| formula | space group | method | remark | formation energy from the elements [eV per atom] |
|---|---|---|---|---|
| CaYPt4Ga2 | P-6m2 | DFT-PBEsol | - | -0.91 |
| Hg5SeTe4 | R3m, #160 | rev-vdW-DF2 | doubtful: it includes the strain energy of another functional's geometry | -0.08 |
| Pb3Si5 | R3m, #160 | DFT-r2SCAN | - | 0.38 |
| Ti2ZnSi | P4/mmm | SevenNet-0 (machine-learned potential) | - | -0.61 |
| MgHgTe2 | P3m1, #156 | DFT-HSE06 | - | -0.65 |
| Zn5STe4 | Imm2, #44 | MS2 | doubtful: it includes the strain energy of another functional's geometry | -0.45 |
| BaIrGe3 | I4mm, #107 | DFT-r2SCAN | - | -0.56 |
| Ba2TlTaO6 | Fm-3m | DFT-r2SCAN | - | -2.67 |
| AuGa2AlSb4 | C2/m, #12 | DFT (LDA) | doubtful: it includes the strain energy of another functional's geometry | 0.03 |
| Ag2HgSnS2Te2 | Fmm2, #42 | DFT (LDA) | - | -0.16 |
| In5GaSb6 | P3m1, #156 | DFT-PBEsol | - | -0.05 |
| ZrAuAl5 | P4/mmm, #123 | DFT-r2SCAN | - | -0.34 |